HfZr<sub>12</sub>Al<sub>3</sub> in P4/mmm by r²SCAN -> mean density of states in a window of roughly ±0.4 eV centred on E<sub>F</sub> 0.993 states/eV per atom
BaTi<sub>4</sub>O<sub>6</sub> in P4/mmm, neutral O vacancy (V<sub>O</sub>) (4-fold site), 33-atom supercell, elemental reference states by SOGGA11 (remark: doubtful: it includes the strain energy of another functional's geometry) -> E<sub>form</sub> 5.77 eV
CaLaAgSe3 in Cmcm, neutral La vacancy, 36-atom cell by r2SCAN+D3(BJ)-ATM (remark: doubtful: the cell's symmetry or starting geometry may have kept it from a lower structure) -> calculated widest gap in the density of states around E<sub>F</sub> 1.852 eV, calculated gap between the highest occupied and lowest unoccupied levels 0.000 eV
Cd<sub>3</sub>Zn<sub>2</sub>HgO<sub>6</sub> in C2/m by r²SCAN -> average nearest-neighbor distance around Hg (CN = 2) 2.361 angstrom, average nearest-neighbor distance around Zn (CN = 2) 2.156 angstrom
Y<sub>4</sub>ScS<sub>4</sub>(1 0 1) slab in I4/m, t<sub>film</sub> = 9.1 Å by LDA -> mean density of states in a window of roughly ±0.2 eV centred on E<sub>F</sub> 0.734 states/eV per atom
Mo<sub>2</sub>CrPtN in P4/mmm by r²SCAN (remark: doubtful) -> mean density of states in a window of roughly ±0.4 eV centred on E<sub>F</sub> 0.730 states/eV per atom, near-E<sub>F</sub> spin polarization 0.04 %, largest local spin magnetic moment μ<sub>spin</sub> 2.156 Bohr magnetons
ordered Zn<sub>0.75</sub>Cd<sub>0.25</sub>O<sub>2</sub> in R-3 by HSE -> volume per atom 10.4 Å³/atom
YCuAl in P31m by TM -> mean density of states in a window of roughly ±0.4 eV centred on E<sub>F</sub> 0.579 states/eV per atom
SmLu<sub>3</sub>S<sub>8</sub> in P1 by GGA-PBEsol -> magnetic moment per atom 0.43 μ_B/atom
Nb<sub>3</sub>MoRu<sub>2</sub>(1 1 0) slab in P4/mmm, t<sub>film</sub> = 4.5 Å by PET-OMat-S (machine-learned potential) -> surface energy γ 2.13 J m-2
SnGe<sub>4</sub>C(1 0 0) slab in I-4m2, 7.6 Å layer with hydrogen surface passivation by HSE (remark: doubtful: it includes the strain energy of another functional's geometry) -> surface energy referenced to the bulk and molecular H<sub>2</sub> -0.317 J m-2
In6N2AsPSb2 in Cm by SCAN+rVV10 (remark: doubtful: it includes the strain energy of another functional's geometry) -> ΔH<sub>f</sub> 0.08 eV per atom
ilmenite-type cadmium metastannate, C substituting for O (C<sub>O</sub>), 1/24 substitution by r2SCAN+D3(BJ) -> substitution energy E<sub>sub</sub> 7.73 eV
titanium monosulfide (TiS) in P6<sub>3</sub>/mmc, Ag substituting for Ti (Ag<sub>Ti</sub>), 1/18 substitution by r2SCAN+SOC -> mean density of states in a window of roughly ±0.4 eV centred on E<sub>F</sub> 0.659 states/eV per atom
TlSbTeO<sub>6</sub> in P312 by SevenNet-0 (machine-learned potential) -> incompressibility 49 GPa
Ti<sub>2</sub>TaNbC<sub>4</sub> in R-3m, neutral Ti vacancy (V<sub>Ti</sub>), periodic cell with 32 atoms by r²SCAN -> mean density of states in a window of roughly ±0.4 eV centred on E<sub>F</sub> 0.241 states/eV per atom
Pt<sub>3</sub>Zn<sub>2</sub>(1 1 0) slab in P4/mmm, t<sub>film</sub> = 6.0 Å by r²SCAN (remark: doubtful) -> mean density of states in a window of roughly ±0.2 eV centred on E<sub>F</sub> 0.540 states/eV per atom
RbKZn<sub>2</sub>P<sub>2</sub> in P-3m1 by r²SCAN -> volume per atom 25.1 Å³/atom
Hg<sub>2</sub>ZnS<sub>3</sub> in C2 by LDA -> calculated widest gap in the density of states around E<sub>F</sub> 1.342 eV, calculated gap between the highest occupied and lowest unoccupied levels 1.342 eV
strontium pyrovanadate (Sr<sub>2</sub>V<sub>2</sub>O<sub>7</sub>), (110) slab, slab thickness of about 12 Å, surface indexed in the ordered cell by HISS -> electron affinity (EA) 2.16 eV
ZrPdNiSn in F-43m by BLYP -> mean density of states in a window of roughly ±0.4 eV centred on E<sub>F</sub> 0.513 states/eV per atom
La12AgAl3 in P4/mmm, neutral La vacancy (site 4 of 5), 32-atom cell, from the pure elements by r²SCAN (remark: doubtful: the cell's symmetry or starting geometry may have kept it from a lower structure) -> E<sub>form</sub> 0.66 eV
ZrPS in C2/m, neutral N interstitial (N<sub>i</sub>), 30-atom supercell, elemental reference states by r²SCAN (remark: doubtful) -> E<sub>form</sub> 0.33 eV
Rb<sub>2</sub>SnZn<sub>2</sub>Te<sub>4</sub>(0 1 0) slab in C2/m, t<sub>film</sub> = 4.4 Å by r2SCAN+D3(BJ)+SOC (remark: doubtful: it includes the strain energy of another functional's geometry) -> surface energy γ 0.30 J m-2